Simulation summary

r²SCAN run on a-InGaZnO4 (low density, 4.75 g/cc), metal with the most spin at interstitial H (charge 0; with a neutral H atom or a hole on O) (remark: a learned potential made the glass; the isotropic part lacks core polarization; such forms are almost never the stable ones; some sites aren't minima in HSE06; most sites ionize in HSE06) finished: isotropic ⁶⁷Zn hyperfine coupling (mean over 7 sites where that is Zn) = -48.0 MHz, isotropic ⁶⁷Zn hyperfine coupling (lowest of 7 sites where that is Zn) = -78.0 MHz, isotropic ⁶⁷Zn hyperfine coupling (highest of 7 sites where that is Zn) = 17.0 MHz, scatter (1σ) of the isotropic ⁶⁷Zn hyperfine coupling (over 7 sites where that is Zn) = 35 MHz
r²SCAN run on amorphous GaZnO_x (Ga/Zn = 1/5), Zn atom (neighbours O at 1.93, 1.95 and 1.96 Å; nearest metal Ga at 2.67 Å; 4.94 Å from the defect) at an O vacancy holding one H (charge 0; as H on metal; the missing O was bonded to 1 Ga and 2 Zn; nearest metals Zn at 1.8 Å, Zn at 2.1 Å, Zn at 2.7 Å, Zn at 2.8 Å and Ga at 2.8 Å) (remark: not checked against measurements; a learned potential made the glass; the structure isn't a minimum in HSE06; the isotropic part lacks core polarization; this form is never the stable one in HSE06) finished: A_iso(⁶⁷Zn) = 216 MHz, zinc-67 principal hyperfine parameter A of smallest magnitude = 205 MHz, ⁶⁷Zn hyperfine tensor eigenvalue of second-largest magnitude = 206 MHz, ⁶⁷Zn hyperfine tensor eigenvalue of greatest magnitude = 236 MHz
LAK on r2SCAN geometries run on amorphous GaZnO_x (Ga/Zn = 1/1), Zn atom (neighbours O at 1.98, 2.00, 2.04 and 2.05 Å; H at 2.03 Å; nearest metal Ga at 2.82 Å; 1.9 Å from the defect) at an O vacancy holding one H (charge 0; as H on metal; the missing O was bonded to 2 Ga and 1 Zn; nearest metals Zn at 1.9 Å, Ga at 1.9 Å, Ga at 2.3 Å, Zn at 3.3 Å and Ga at 3.3 Å) (remark: not checked against measurements; a learned potential made the glass; the isotropic part lacks core polarization; this form is never the stable one in HSE06) finished: A_iso(⁶⁷Zn) = 8.9 MHz, zinc-67 principal hyperfine parameter A of smallest magnitude = 7.7 MHz, ⁶⁷Zn hyperfine tensor eigenvalue of second-largest magnitude = 8.1 MHz, ⁶⁷Zn hyperfine tensor eigenvalue of greatest magnitude = 11.0 MHz